Computed values

According to transition-state theory on HSE06-D3(BJ)//r²SCAN+rVV10, the reaction SnH3* + H* → SnH2* + H2(g) (elimination from an adsorbed fragment; the group's H leaves with the other site's H) at two bonded surface atoms (Si-SnH3 and Si-H) on otherwise H-terminated Si(110) (1.25 nm² surface cell) (remark: not checked against measurements) has a decadic logarithm of the unimolecular rate constant in s⁻¹ for barrier crossing at 400 °C of -0.9, a decadic logarithm of the unimolecular rate constant in s⁻¹ for barrier crossing at 600 °C of 2.4, a decadic logarithm of the unimolecular rate constant in s⁻¹ for barrier crossing at 800 °C of 4.5 and a decadic logarithm of the unimolecular rate constant in s⁻¹ for barrier crossing at 1000 °C of 5.9.
According to transition-state theory on RPBE//r²SCAN+rVV10, the reaction SiHCl* → SiCl* + H* (decomposition of an adsorbed fragment; the group's H moves to a surface Ge atom that is bonded to its site) bridging neighbouring atoms of two dimers in one row (Ge and Ge) on Ge monolayer on Si(001)-(2×1), bare except at the reaction site (surface cell area 2.36 nm²) (remark: r2SCAN+rVV10 missed its lab check on barriers; the reference surface relaxed to a lower form) has a common logarithm of the reaction rate constant over the barrier (s⁻¹) at T = 400 °C of 7.4, a common logarithm of the reaction rate constant over the barrier (s⁻¹) at T = 600 °C of 8.8, a common logarithm of the reaction rate constant over the barrier (s⁻¹) at T = 800 °C of 9.7 and a common logarithm of the reaction rate constant over the barrier (s⁻¹) at T = 1000 °C of 10.3.
According to transition-state theory on RPBE//r²SCAN+rVV10, the reaction H* + H* → H2(g) (recombinative desorption) at two bonded surface atoms (Ga-H and Sb-H) on otherwise uncovered (110) surface of GaSb (surface cell area 1.58 nm²) (remark: r2SCAN+rVV10 missed its lab check on barriers) has a common logarithm of the reaction rate constant over the barrier (s⁻¹) at T = 400 °C of 5.6, a common logarithm of the reaction rate constant over the barrier (s⁻¹) at T = 550 °C of 7.0 and a common logarithm of the reaction rate constant over the barrier (s⁻¹) at T = 700 °C of 8.0.
According to transition-state theory on r²SCAN+rVV10, the etch step *RuO2F + *F → RuO2F2(g) (the Ru is an adatom, and takes F from the terrace) on Ru(10-10) with 1.1 F/nm² on the terrace (surface unit cell of 0.92 nm²) (remark: not checked against measurements; a higher saddle may lie on the way; r2SCAN+rVV10's magnetism here may be an artefact; the initial surface has a lower form; the products lie above the transition state) has a log10(k [s⁻¹]) of the activated step at 25 °C of -7.8, a log10(k [s⁻¹]) of the activated step at 250 °C of 0.9 and a log10(k [s⁻¹]) of the activated step at 600 °C of 5.6.
According to transition-state theory on r²SCAN+rVV10, the etch step (*N)3Si(OH) + H2O(g) + H2O(g) → (*N)2Si(OH)2 + *NH + H2O(g) (H2O breaking the Si-N back bond, with a second H2O as the proton's relay) on Si3N4 (amorphous, surface NH2: 4.3 nm⁻², surface NH: 4.3 nm⁻²) (site: Si, initial bonds: O 1.65 Å, N 1.74 Å, N 1.75 Å, N 1.77 Å, bond broken: 1.75 Å, cell area: 1.16 nm²) (remark: this method missed its lab check on barriers; a lower path may exist; its edge-sharing tetrahedra may be unusually reactive; one patch of a glass that a learned potential made; one site of one small amorphous model; the surface is metastable, as it has a lower form) has a base-10 logarithm of the first-order rate constant in s⁻¹ for reaction of the adsorbed reactant at 25 °C of -35.6, a base-10 logarithm of the first-order rate constant in s⁻¹ for reaction of the adsorbed reactant at 250 °C of -15.9 and a base-10 logarithm of the first-order rate constant in s⁻¹ for reaction of the adsorbed reactant at 600 °C of -5.5.
At the transition-state theory on rev-vdW-DF2//r²SCAN+rVV10 level, the reaction Ga(C2H5)2* → GaC2H5* + H* + C2H4(g) (β-hydride elimination; the group's β H atom goes to a surface Ge atom that is three or more bonds from its site) at the two atoms of one dimer (Ge-Ga(C2H5)2 and Ge-H) on otherwise unpassivated Ge(001)-(2×1) (surface cell area 2.56 nm²) (remark: not checked against measurements; the surface rearranged as it relaxed) shows a common logarithm of the reaction rate constant over the barrier (s⁻¹) at T = 300 °C of 5.5, a common logarithm of the reaction rate constant over the barrier (s⁻¹) at T = 400 °C of 6.6 and a common logarithm of the reaction rate constant over the barrier (s⁻¹) at T = 500 °C of 7.3.
At the transition-state theory on HSE06-D3(BJ)//r²SCAN+rVV10 level, the reaction O-Ti(OiPr)3* + H2O → O-Ti(OH)(OiPr)2* + iPrOH (co-reactant's ligand exchange; following O-H* + Ti(OiPr)4 → O-Ti(OiPr)3* + iPrOH; the grafted Ti is bonded to two O and one OH of the surface) on amorphous Ta2O5 surface bearing 4.7 OH groups per nm² (surface cell area 1.27 nm²) (remark: r2SCAN+rVV10 missed its lab check on barriers; one patch of a glass that a learned potential made; the barrier may be largely the molecule's release from another site; the products lie above the transition state) shows a log₁₀ of the first-order rate constant for reaction from the adsorbed state, in s⁻¹, at 300 °C of 5.4 and a log₁₀ of the first-order rate constant for reaction from the adsorbed state, in s⁻¹, at 400 °C of 6.5.
At the transition-state theory on HSE06-D3(BJ)//r²SCAN+rVV10 level, the reaction O-H* + ZnEt2 → O-ZnEt* + C2H6 (first ligand exchange) on AlN(10-10) with every surface Al capped by one OH and every surface N by one H (0.93 nm² surface cell) (remark: r2SCAN+rVV10 missed its lab check on barriers) shows a log10 of the first-order rate constant in s⁻¹ for barrier crossing from the adsorbed state at 100 °C of 4.6, a log10 of the first-order rate constant in s⁻¹ for barrier crossing from the adsorbed state at 200 °C of 6.5, a log10 of the first-order rate constant in s⁻¹ for barrier crossing from the adsorbed state at 300 °C of 7.7 and a log10 of the first-order rate constant in s⁻¹ for barrier crossing from the adsorbed state at 400 °C of 8.6.
According to transition-state theory on RPBE//r²SCAN+rVV10, the reaction O-H* + O-SiH(NMe2)2* → (O)2SiH(NMe2)* + HNMe2 (later ligand exchange; following O-H* + SiH(NMe2)3 → O-SiH(NMe2)2* + HNMe2; the grafted Si is bonded to one O of the surface) on hydroxylated HfO2(001) of the monoclinic phase, with 7.6 bridging OH groups per nm² (1.06 nm² surface cell) (remark: r2SCAN+rVV10 missed its lab check on barriers; a higher saddle may lie on the way; a lower path may exist) has a decadic logarithm of the unimolecular rate constant in s⁻¹ for barrier crossing at 100 °C of 2.9, a decadic logarithm of the unimolecular rate constant in s⁻¹ for barrier crossing at 200 °C of 5.0, a decadic logarithm of the unimolecular rate constant in s⁻¹ for barrier crossing at 300 °C of 6.3 and a decadic logarithm of the unimolecular rate constant in s⁻¹ for barrier crossing at 400 °C of 7.2.
According to transition-state theory on r²SCAN+rVV10, the ligand transfer F* + Sn(CH3)4 → CH3* + SnF(CH3)3, which hands CH3 to a top Hf atom (originally bonded to 6 F) on HfF4(100) facet (surface unit cell of 1.52 nm²) (remark: this method missed its lab check on barriers; the products lie above the transition state) has a log10 of the first-order rate constant in s⁻¹ for reaction of the adsorbed reactant at 150 °C of 5.7, a log10 of the first-order rate constant in s⁻¹ for reaction of the adsorbed reactant at 250 °C of 6.8 and a log10 of the first-order rate constant in s⁻¹ for reaction of the adsorbed reactant at 350 °C of 7.5.
According to transition-state theory on r²SCAN+rVV10, the ligand transfer F* + Al(C2H5)3 → C2H5* + AlF(C2H5)2, which hands C2H5 to a top Si atom (originally bonded to 3 O and 1 F) on alpha-cristobalite SiO2 (101) surface bearing 4.9 F per square nanometre (surface unit cell of 1.63 nm²) (remark: this method missed its lab check on barriers; a higher saddle may lie on the way) has a log10 of the first-order rate constant in s⁻¹ for reaction of the adsorbed reactant at 150 °C of 2.9, a log10 of the first-order rate constant in s⁻¹ for reaction of the adsorbed reactant at 250 °C of 4.5 and a log10 of the first-order rate constant in s⁻¹ for reaction of the adsorbed reactant at 350 °C of 5.7.
According to transition-state theory on HSE06-D3(BJ)//r²SCAN+rVV10, the reaction OH* + NH3 → NH2* + H2O (surface group's replacement) on hexagonal wurtzite ZnO(0001) surface hydroxylated with 5.6 bridge-bonded OH per nm² (surface cell area 1.08 nm²) (remark: not checked against measurements; the polar slab has an unscreened field; the product isn't quite the equation's; the products lie above the transition state) has a log₁₀ of the first-order rate constant for reaction from the adsorbed state, in s⁻¹, at 100 °C of 7.7, a log₁₀ of the first-order rate constant for reaction from the adsorbed state, in s⁻¹, at 200 °C of 8.6, a log₁₀ of the first-order rate constant for reaction from the adsorbed state, in s⁻¹, at 300 °C of 9.2 and a log₁₀ of the first-order rate constant for reaction from the adsorbed state, in s⁻¹, at 400 °C of 9.6.
At the transition-state theory on RPBE//r²SCAN+rVV10 level, the reaction Ni(CO)4 → Ni(CO)3* + CO* (dissociative adsorption) on clean (110) surface of W (surface cell area 1.13 nm²) (remark: r2SCAN+rVV10 missed its lab check on barriers; a lower path may exist) shows a log₁₀ of the first-order rate constant for reaction from the adsorbed state, in s⁻¹, at 100 °C of 11.1, a log₁₀ of the first-order rate constant for reaction from the adsorbed state, in s⁻¹, at 200 °C of 11.5, a log₁₀ of the first-order rate constant for reaction from the adsorbed state, in s⁻¹, at 300 °C of 11.7 and a log₁₀ of the first-order rate constant for reaction from the adsorbed state, in s⁻¹, at 400 °C of 11.9.
At the transition-state theory on rev-vdW-DF2//r²SCAN+rVV10 level, the reaction O-H* + In(NMe2)3 → O-In(NMe2)2* + HNMe2 (first ligand exchange) on InGaZnO4 (amorphous, OH coverage 6.9 nm⁻²) (1.16 nm² surface cell) (remark: r2SCAN+rVV10 missed its lab check on barriers; a barrierless path may exist; a higher saddle may lie on the way; a lower path may exist; one patch of a glass that a learned potential made; the products lie above the transition state) shows a log10 of the first-order rate constant in s⁻¹ for barrier crossing from the adsorbed state at 100 °C of 4.0, a log10 of the first-order rate constant in s⁻¹ for barrier crossing from the adsorbed state at 200 °C of 5.9, a log10 of the first-order rate constant in s⁻¹ for barrier crossing from the adsorbed state at 300 °C of 7.1 and a log10 of the first-order rate constant in s⁻¹ for barrier crossing from the adsorbed state at 400 °C of 8.0.
At the transition-state theory on r²SCAN+rVV10 level, the etch step *Ru + *F → RuF(g) (the Ru is an adatom, and takes F from the terrace) on RuAl(110) at a terrace F density of 1.0 per nm² (surface unit cell of 1.00 nm²) (remark: not checked against measurements; r2SCAN+rVV10's magnetism here may be an artefact; the products lie above the transition state) shows a log10(k [s⁻¹]) of the activated step at 25 °C of 6.8, a log10(k [s⁻¹]) of the activated step at 250 °C of 9.3 and a log10(k [s⁻¹]) of the activated step at 600 °C of 10.6.
According to transition-state theory on HSE06-D3(BJ)//r²SCAN+rVV10, the reaction O-H* + SiI4 → O-SiI3* + HI (first ligand exchange) on hydroxylated α-Al2O3(0001), with 15.3 bridging OH per nm² (1.37 nm² surface cell) (remark: r2SCAN+rVV10 missed its lab check on barriers) has a log10 of the first-order rate constant in s⁻¹ for barrier crossing from the adsorbed state at 300 °C of 2.3 and a log10 of the first-order rate constant in s⁻¹ for barrier crossing from the adsorbed state at 400 °C of 3.8.